First-principles data

crystal & symmetry & case & functional & remark & result \\
\hline
In-Ga-Zn oxide (amorphous, 10:1:1 metal atomic ratio) & - & O atom (bonded to 3 In; 3.80 Å from the defect) at an O vacancy holding two H (charge 0; as two H on metals; the missing O was bonded to 2 In, 1 Ga and 1 Zn; nearest metals Ga at 2.2 Å, Zn at 2.2 Å, In at 2.2 Å, In at 2.3 Å and In at 3.6 Å) & HSE06 on r2SCAN geometries & such values missed their lab check; a learned potential made the glass & quadrupole coupling C_Q of ¹⁷O 6.06 MHz \\
CH3CHCH3 adsorbate on a Mo/Si-terminated (110) slab of tetragonal MoSi2 & - & - & r2SCAN+rVV10//rev-vdW-DF2 & the same calculation in rev-vdW-DF2 missed its lab check & formation energy (against CH4(g) and H2(g)) 1.72 eV \\
α-cristobalite SiO2(101) with 4.9 single silanols per nm² & - & reaction O-VOCl2* + H2O → O-VOCl(OH)* + HCl (co-reactant's ligand exchange; following O-H* + VOCl3 → O-VOCl2* + HCl; the grafted V is bonded to one O of the surface), 1.63 nm² cell & r2SCAN+rVV10 & - & V-O distance at the transition state (a bond that the reaction forms) 1.84 Å; H-O distance at the transition state (a bond that the reaction forms) 1.06 Å; H-Cl distance at the transition state (a bond that the reaction forms) 1.56 Å; O-H distance at the transition state (a bond that the reaction breaks, shorter of two) 1.20 Å; O-H distance at the transition state (a bond that the reaction breaks, longer of two) 1.41 Å; V-Cl distance at the transition state (a bond that the reaction breaks) 2.94 Å \\
reactant complex of the gas-phase ligand exchange NbH3Cp2 + Al(CH3)3 → NbH2(CH3)Cp2 + AlH(CH3)2 & - & 2S+1 = 1 & ωB97X-D3(BJ) & - & Nb-H distance (bond that the reaction breaks) 1.76 Å; Nb-H Mayer bond order (bond that the reaction breaks) 0.67; Al-C distance (bond that the reaction breaks) 1.98 Å; Al-C Mayer bond order (bond that the reaction breaks) 1.05; Nb-C distance (bond that the reaction forms) 4.00 Å; Nb-C Mayer bond order (bond that the reaction forms) 0.00 \\
IrLaGe & I41md & r2SCAN-optimized geometry & r2SCAN + spin-orbit coupling & - & product ρλ of resistivity and mean free path (constant mean free path, along a) 32.7 ×10⁻¹⁶ Ω m²; product ρλ of resistivity and mean free path (constant mean free path, along c) 39.5 ×10⁻¹⁶ Ω m²; product ρλ of resistivity and mean free path (constant mean free path, from the conductivity's mean over directions) 34.7 ×10⁻¹⁶ Ω m² \\
H-covered Si(001)-2×1, with one Ga atom in the nearest like top site that isn't bonded to the site & - & reaction H* + H* → H2(g) (recombinative desorption) at the two atoms of one dimer (Si-H and Si-H), no hydrogen adsorbed on gallium, 2.36 nm^2 supercell & rev-vdW-DF2//r2SCAN+rVV10 & not checked against measurements & reaction energy (to the separated products) 1.91 eV; reaction energy (to the adsorbed products, before desorption) 1.85 eV; desorption energy of the gaseous product 0.06 eV \\
pre-abstraction complex for TiCl4 + SiCl3 → TiCl3 + SiCl4 (gas phase) & - & S = 1/2 & ωB97X-D3(BJ) & - & Ti-Cl distance (bond that the reaction breaks) 2.18 Å; Ti-Cl Mayer bond order (bond that the reaction breaks) 1.14; Si-Cl distance (bond that the reaction forms) 3.11 Å; Si-Cl Mayer bond order (bond that the reaction forms) 0.06 \\
hydrogenated amorphous silicon, with 10% H (modelled as H12Si108) & - & reaction Si-Si + NH3 → Si-NH2 + H-Si of one molecule with one Si-Si bond, mean over 3 typical bonds & PBE0-D3(BJ) on r2SCAN+rVV10 geometries & the same calculation in r2SCAN+rVV10 missed its lab check on reaction energies; a learned potential made the glass; some cells of the glass have a lower form; many such bonds gave no path; at some sites the search may have missed a lower form & reaction energy (from the free gas and the empty glass, negative if favourable) 1.34 eV \\
antipolar orthorhombic (Pbca) ZrO2 with Y on 12.5% of the cation sites, Ti on 6.25% of the cation sites and compensating vacancies on 3.12% of the O sites & - & stress-free, one quasi-random Zr26Y4Ti2O62 cell & r2SCAN+rVV10 & - & mean Bader charge of Y 2.25 e; mean Bader charge of Zr 2.68 e; mean Bader charge of Ti 2.30 e; mean Bader charge of O -1.34 e \\
Zr2Si & I4/mcm & N interstitial defect & RPBE + defect scattering theory & not checked against measurements & residual resistivity in the dilute limit (averaged over directions) 46.5 μΩ cm per at.% \\
the reaction CH2CHC* → CHCHC* + H* on Mo/N-terminated β-Mo2N(001) & - & - & rev-vdW-DF2 & - & C-H distance in the transition state (breaking bond) 1.53 Å; magnitude of the transition state's imaginary frequency (rigid slab) 1106 cm-1; net Bader charge on the adsorbate in the transition state -1.30 e; zero-point correction to the forward barrier -0.17 eV \\
Pt5ZnP & P4/mmm & r2SCAN structure & HSE06 + Boltzmann transport with a constant mean free path & the same calculation in r2SCAN missed its lab check & apparent carrier density from the size of the mean Hall coefficient at 295 K 1.58 ×10²² cm⁻³; Hall mobility at 295 K per nm of mean free path 2.55 cm²/(V s) \\
In-Ga-Zn oxide (amorphous, 4:2:3 metal atomic ratio) & - & O atom (of those within 4 Å) whose 1s level changes most at an O vacancy (charge +2) & r2SCAN with a full core hole & such values missed their lab check; a learned potential made the glass; some sites aren't minima in HSE06; some sites include a lasting rearrangement of the glass & onset of the O K-edge absorption (where the cross-section reaches 0.25 Mb, with 1 eV broadening, calibrated to ZnO's measured peak, mean over 16 sites) 531.78 eV; onset of the O K-edge absorption (where the cross-section reaches 0.25 Mb, with 1 eV broadening, calibrated to ZnO's measured peak, lowest of 16 sites) 530.60 eV; onset of the O K-edge absorption (where the cross-section reaches 0.25 Mb, with 1 eV broadening, calibrated to ZnO's measured peak, highest of 16 sites) 533.19 eV; scatter (1σ) of the onset of the O K-edge absorption (over 16 sites) 0.75 eV; centroid of the O K-edge absorption (over 528 to 548 eV, with 1 eV broadening, calibrated to ZnO's measured peak, mean over 16 sites) 538.38 eV; centroid of the O K-edge absorption (over 528 to 548 eV, with 1 eV broadening, calibrated to ZnO's measured peak, lowest of 16 sites) 537.91 eV \\
dissociative electron ionisation of isolated SnH3(SH) (products: SnH3, SH⁺, 2 e⁻) & - & - & r2SCAN-D4//ωB97X-D3(BJ) & not checked against measurements & thermochemical threshold energy at 0 K 13.37 eV \\
TaC & Fm-3m & Cl interstitial defect, most stable site, Cl takes a site of C and pushes that atom out, Cl next to 6 C and 6 Ta, host C displaced off the lattice sites, Cl taken from Cl2 gas & r²SCAN & not checked against measurements; the small cell strains the interstitial, raising its energy & solution energy (without zero-point energy) 8.10 eV; solution energy (with zero-point energy) 8.15 eV \\
N_O in amorphous In-Ga-Zn-O (In:Ga:Zn = 2:3:1) & - & charge 0, with N bonded to Ga at 1.87 Å, In at 2.17 Å, In at 2.22 Å, Ga at 2.24 Å & r²SCAN & a learned potential made the glass & Bader charge of that N -1.22 e \\
Si(100)-(2×1) with the dangling bond of each dimer atom saturated by H & - & band of the antisymmetric deformation of CH3 bonded to Al (4 modes per cell) at the reacting site after the step Si-H* + AlMe3 → Si-AlMe2* + CH4, lateral cell size 1.2 nm² & r2SCAN+rVV10 & the product may have lower forms & harmonic wavenumber of the band's lowest mode 1421 cm-1; harmonic wavenumber of the band's highest mode 1435 cm-1 \\
amorphous indium-zinc oxide (5:1 In:Zn) & - & O atom (bonded to 3 In and 1 Zn; 4.00 Å from the defect) at an O vacancy holding two H (charge +2; as one H on metal and a hydroxyl; the missing O was bonded to 3 In; nearest metals In at 2.1 Å, In at 2.1 Å, In at 2.3 Å, In at 3.4 Å and In at 3.6 Å) & HSE06 on r2SCAN geometries & such values missed their lab check; a learned potential made the glass; includes a lasting rearrangement of the glass & quadrupole coupling C_Q of ¹⁷O -2.11 MHz \\
bare Ru(0001) & - & trichloro(cyclopentadienyl)hafnium adsorbed on a full inhibitor layer of bis(dimethylamino)dimethylsilane (bound by SiMe2(NMe2)2 → SiC6H17N2* + ½ H2; 1.9 per nm²), less one molecule per cell,, 1.57 nm² cell & r2SCAN+rVV10 & not checked against measurements & molecular adsorption energy (negative if bound) -2.49 eV \\
HfSe2 monolayer on a polar CuInP2Se6 monolayer & - & HfSe2 on the polar layer's Cu-free face, √3×√3 on 1×1 cells twisted by 30°, polar layer strained to fit with its dipole pointing away from the interface & rev-vdW-DF2 & not checked against measurements & interlayer binding energy 18.94 meV/Å²; interlayer spacing between the facing atomic planes 3.090 Å; electrostatic potential step (vacuum above minus below) -0.360 V \\
FeB-type HfSi & Pnma & (110) top surface, current along [001], single crystal with fully diffuse surfaces & r2SCAN + a Boltzmann size-effect model & not checked against measurements; its bulk resistivity comes from a calculation that missed its lab check & square-wire resistivity at 295 K (5 nm wide) 79.0 μΩ cm; square-wire resistivity at 295 K (10 nm wide) 48.9 μΩ cm; square-wire resistivity at 295 K (20 nm wide) 33.3 μΩ cm \\
perovskite compound CaTiO3 & - & fully relaxed, space group Pnma & r2SCAN+rVV10 & not checked against measurements & shortest pseudocubic lattice constant 3.802 Å; middle pseudocubic lattice constant 3.813 Å; longest pseudocubic lattice constant 3.813 Å; volume per formula unit 55.25 Å³; largest displacement from an ideal site 0.44 Å \\
amorphous In-Ga-Zn oxide (In:Ga:Zn = 1:1:4) & - & O atom (neighbours Zn at 1.92 Å (which has 4 O), Zn at 2.00 Å (4 O), Zn at 2.01 Å (4 O), Zn at 2.05 Å (4 O); 2.42 Å from the defect) at an O vacancy (charge +2; the missing O was bonded to 1 Ga and 3 Zn; nearest metals Zn at 2.2 Å, Zn at 2.4 Å, Ga at 2.4 Å, Zn at 2.6 Å and Ga at 3.1 Å), 1 eV broadening, energy scale calibrated to ZnO's measured peak & LAK with a full core hole on r2SCAN geometries & not checked against measurements; a learned potential made the glass & peak cross-section of the O K-edge absorption (1st of 3 peaks) 1.13 Mb; peak cross-section of the O K-edge absorption (2nd of 3 peaks) 0.69 Mb; peak cross-section of the O K-edge absorption (3rd of 3 peaks) 0.43 Mb \\
the reaction SiHI2* → SiI2* + H* on Mo(111) & - & - & rev-vdW-DF2 & this method missed its lab check; the path may rise further; only an estimate, as no saddle converged; further bonds break past the saddle & activation barrier from the adsorbed reactant 0.00 eV \\
wurtzite AlN with Mg on 16.7% of the cation sites and Zr on 16.7% of the cation sites & - & (0001) film at +2% biaxial strain, one quasi-random Al32Mg8Zr8N48 cell, single domain & r2SCAN+rVV10 & this method missed its lab check & piezoelectric constant d33,f of a clamped film (along its normal) 16.48 pm/V \\
gas-phase reaction ReI2 → ReI + I & - & - & a collision-limit estimate on ωB97M(2)//PBE0-D3(BJ) & not checked against measurements; a ground state's spin is unsure & log10 of an upper bound on the high-pressure rate constant in s⁻¹ (200 °C) -19.4; log10 of an upper bound on the high-pressure rate constant in s⁻¹ (300 °C) -13.1; log10 of an upper bound on the high-pressure rate constant in s⁻¹ (400 °C) -8.7 \\
wurtzite GaN & P63mc & interstitial W, net spin 1 μB at charge +1 and 0 μB at charge 0 & HISS & the same atoms are lower as another defect & mass-weighted displacement ΔQ between the charge states (+1/0) 2.09 amu^½ Å; largest displacement of an atom between the charge states (+1/0) 0.09 Å \\
surface-fluorinated rutile-type SnO2(110) with an areal F density of 9.3 nm⁻² & - & reaction Sn* + 4 F* + 2 SiH4(g) → Sn vacancy + SnH2F2(g) + 2 SiH3F(g) at a top Sn atom (originally bonded to 5 O and 1 F), lateral cell area of 1.29 nm² & RPBE//r2SCAN+rVV10 & r2SCAN+rVV10 missed its lab check on which materials etch; sensitive to the slab's thickness & overall reaction energy per atom removed 1.09 eV \\
GeCl4 adsorbed on bare cubic TaN(100), distorted & - & coverage 0.65 per nm², intact & r2SCAN+rVV10 & partly dissociated, with a bond stretched by over 18%; the thin slab distorts; the surface is metastable, as it has a lower form; at best metastable, as a reacted form is lower in r2SCAN+rVV10 & shortest bond from adsorbate Cl to surface Ta 2.48 Å; shortest bond from adsorbate Ge to surface N 1.99 Å; largest change in Ge-Cl bond length on adsorption 0.535 Å \\
gaseous HfBr⁺ & - & singlet, cation of: hafnium monobromide & ωB97X-D3(BJ) & - & Hirshfeld charge on the Hf atom 0.94 e; Hirshfeld charge on the Br atom 0.06 e \\
amorphous indium-zinc oxide (2:1 In:Zn) & - & Zn atom (neighbours O at 1.90, 1.97, 1.99 and 2.02 Å; nearest metal Zn at 2.78 Å; 2.25 Å from the defect) at an O vacancy (charge +2; the missing O was bonded to 3 In and 1 Zn; nearest metals In at 2.1 Å, In at 2.2 Å, Zn at 2.3 Å, In at 2.7 Å and Zn at 3.2 Å) & HSE06 ΔSCF on r2SCAN geometries & not checked against measurements; a learned potential made the glass; includes a lasting rearrangement of the glass; without the cell's charged background, about 0.2 eV higher per unit of positive charge & core-level Zn 2p binding-energy shift (relative to its element's mean in the defect-free film) -0.18 eV \\
4H-SiC & - & I replacing C, substitutional site 2b, coordination number 4 with Si ligands, mean bond length at the site 1.88 Å & DD-RSH-CAM & this charge state isn't settled & distance from the I atom to its nearest neighbour, Si (charge +3) 2.40 Å; displacement of the I atom from the lattice site (charge +3) 0.02 Å; distance from the I atom to its nearest neighbour, Si (charge +2) 2.39 Å; displacement of the I atom from the lattice site (charge +2) 0.09 Å; distance from the I atom to its nearest neighbour, Si (charge +1) 2.41 Å; displacement of the I atom from the lattice site (charge +1) 0.09 Å \\